compound; case; theory; remark; O 1s binding energy (referenced to the vacuum level of the adsorbate-free surface, calibrated to one measured line) [eV]; ΔBE(O 1s) vs. the substrate peak [eV]
(-111)-oriented monoclinic HfO2 after surface hydroxylation (2.3 × 10¹⁴ terminal and 2.3 × 10¹⁴ bridging OH groups/cm²); "surface O atom (bonded to 3 Hf, and to B of the adsorbate; 1.0 Å below the adsorbate-free surface's top heavy atom) beside intact adsorbed BF3, coverage 0.76 per nm²"; PBEsol ΔSCF on r2SCAN+rVV10 geometries; its lab check passed, but had no case like this; 536.75; 1.40
a-Al2O3 with OH coverage of 7.2 nm⁻²; "surface O atom (bonded to H and 2 Al; donating an H bond to O; 2.5 Å below the adsorbate-free surface's top heavy atom) beside intact adsorbed SiH3Cl, coverage 0.90 per nm²"; HSE06 ΔSCF on r2SCAN+rVV10 geometries; "its lab check passed, but had no case like this; one small patch, and a learned potential made the glass; the surface is metastable, as it has a lower form; a bond of the surface opens"; 537.92; 1.93
a-SiO2 with OH coverage of 4.1 nm⁻²; "surface O atom (bonded to Si, and to Si of the adsorbate; 0.4 Å below the adsorbate-free surface's top heavy atom) beside the adsorbed product of the step O-H* + SiMe3(OEt) → O-SiMe2(OEt)* + CH4, coverage 0.69 per nm²"; HSE06 ΔSCF on r2SCAN+rVV10 geometries; "its lab check passed, but had no case like this; one small patch, and a learned potential made the glass; the surface is metastable, as it has a lower form; the product may have lower forms"; 537.74; -0.43